Simulation summary

formula, space group, system, theory, remark, result
"Mo(NtBu)2(NMe2)2 adsorbed on W(110), with half a layer of O in threefold hollows (2×1)", -, "undissociated, 0.59 molecules/nm²", vdW-DF2, -, length of the shortest adsorbate-to-surface N-W bond 2.42 Å
"freestanding (101)-oriented HfO2 thin film 8 cation layers thick, cut from the ferroelectric orthorhombic Pca2_1 phase", -, "bulk P along [001], H2O surface density of 5 per 36 Å² on each of the two faces", one-shot HSE06 on r²SCAN+rVV10 orbitals and geometries, the same calculation in r2SCAN+rVV10 missed its lab check; includes the effect of the field from its faces' net charge; it may have no barrier to the lower form; only metastable, "average adsorption energy E_ads per H2O molecule, referenced to the clean slab (negative if favourable) -1.050 eV"
4H-SiC, -, "substitutional Cu impurity at the C site, 4H crystal at 300 K with 1E20 cm-3 defects of charge +3, Cu sitting off the k-type C lattice site, carrier-phonon scattering omitted, single-mode relaxation time approximation", HSE06 (partly with r²SCAN force constants) + T-matrix and Boltzmann transport, "the same calculation in r2SCAN missed its lab check on dopants that give free carriers; the defect's scattering is probably a little low; may not be converged in the phonon mesh; from a small supercell, whose images affect the defect strongly", upper cutoff frequency for 50% of the cumulative phonon thermal conductivity 2.4 THz; phonon MFP Λ at κ_cum/κ_L = 50% 410 nm
hydroxylated (0001) slab of wurtzite ZnO (bridging OH: 5.6 nm⁻²), -, "surface Zn atom (bonded to 4 O; 1.3 Å below the adsorbate-free surface's top heavy atom; one of 2 alike) beside the adsorbed product of the step O-ZnEt* + O3 → O-Zn(OOOEt)* (earlier: ZnEt2 binds at O-H and loses Et as C2H6), adsorbate coverage of 0.92 per nm²", r²SCAN ΔSCF on r²SCAN+rVV10 geometries, "its lab check passed, but had no case like this; the slab has an unscreened polarization field; the product may have lower forms", Zn 2p3/2 core-level shift from the substrate line (final-state part only) 0.10 eV
alpha-quartz SiO2, P3221, "substitutional Ga impurity at the Si site adjacent to a H interstitial defect, charge -1, spin 1/2, about C1 symmetry, nucleus: Si with 4 O at 1.57 to 1.63 Å, 3.23 Å from the atom with the most spin", DD-PBE0 on HSE06 geometries, this charge is never the stable one; the isotropic part lacks core polarization, isotropic ²⁹Si hyperfine parameter A_iso -12.7 MHz; silicon-29 dipolar hyperfine coupling constant (A∥ − A_iso)/2 -1.30 MHz
AlHI2* on Al-terminated Al3Ti(110), -, -, r²SCAN+rVV10//rev-vdW-DF2, the same calculation in rev-vdW-DF2 missed its lab check, "adsorption energy E_ads (negative = bound) -2.49 eV; formation energy with Al(s), HI(g) and H2(g) as reference states -3.94 eV"
gas-phase dissociative electron attachment e⁻ + Mo(MeCp)(NO) → Mo(MeCp) + NO⁻, -, -, ωB97M-V//ωB97X-D3(BJ), not checked against measurements; a ground state's spin is unsure, thermodynamic threshold energy at 0 K 3.11 eV
amorphous oxide with a metal composition of In:Ga:Zn = 2:1:1, -, "O atom (neighbours Zn at 1.90 Å (which has 4 O), Zn at 1.96 Å (4 O), Zn at 1.97 Å (3 O), In at 2.19 Å (6 O); H at 2.14 Å; 2.02 Å from the defect) at an O vacancy holding one H (charge -1; as H on metal; the missing O was bonded to 1 Ga and 2 Zn; nearest metals Zn at 1.6 Å, Ga at 1.6 Å, Zn at 2.2 Å, Zn at 2.6 Å and In at 3.3 Å)", HSE06 on r²SCAN geometries, "such values missed their lab check; a learned potential made the glass; the structure isn't a minimum in HSE06; it may ionize in a larger cell; metals trap two of the electrons, and in HSE06 such forms are almost never as stable as charge +1", C_Q(¹⁷O) 2.73 MHz; quadrupolar asymmetry 0.67